Calculated properties

| Formula | Space group | Case | Functional | Remark | Result |
|---|---|---|---|---|---|
| CaNi2Si | P63/mmc | Cu substituting for Ni, 1 in 16 | PBEsol | - | DOS near E_F (about ±0.4 eV) 0.532 states/eV per atom |
| Ge4 Mo1 V1 | No. 11 | - | PW91 | - | DOS near E_F (about ±0.4 eV) 0.459 states/eV per atom |
| LiCu | P4/mmm | - | PBEsol | - | DOS near E_F (about ±0.4 eV) 0.324 states/eV per atom; Drude plasma energy ħω_p averaged over directions 7.773 eV; bare in-plane plasma frequency ω_p,ab 8.068 eV; ħω_p,c 7.147 eV; mean ρ_0 × λ over crystal directions 8.063 10⁻¹⁶ Ω m²; (ρλ)_ab 7.758 10⁻¹⁶ Ω m² |
| Nb2 Pt1 Ru1 | No. 123 | - | PBEsol | - | DOS near E_F (about ±0.4 eV) 0.812 states/eV per atom |
| Pt1 Se3 Te1 Zr1 | No. 156 | substitutional Bi impurity at the Te site (Bi_Te), 1 out of 4 | r2SCAN+D3(BJ) | - | DOS near E_F (about ±0.4 eV) 0.343 states/eV per atom |
| Li2Pd4ZnSn | R-3m | neutral Sn-on-Zn antisite, 32-atom cell | PBEsol | - | DOS near E_F (about ±0.4 eV) 0.389 states/eV per atom |
| AgSnSe2 | R-3m | Cl substituting for Se, 1 in 14 | AM05 | - | DOS near E_F (about ±0.4 eV) 0.291 states/eV per atom |
| Rh5 Ti3 | No. 55 | - | LDA | - | DOS near E_F (about ±0.4 eV) 0.542 states/eV per atom |
| HgBa2CuO4 | P4/mmm | - | PBEsol | - | DOS near E_F (about ±0.4 eV) 0.091 states/eV per atom |
| C4 Nb1 Ta3 | No. 187 | - | rSCAN | doubtful | DOS near E_F (about ±0.4 eV) 0.380 states/eV per atom |
| Ni1 Pt3 Si4 | No. 36 | - | PBE | - | DOS near E_F (about ±0.4 eV) 0.259 states/eV per atom |
| C4 Ge1 Si5 | No. 8 | - | r2SCAN | - | DOS near E_F (about ±0.4 eV) 0.078 states/eV per atom |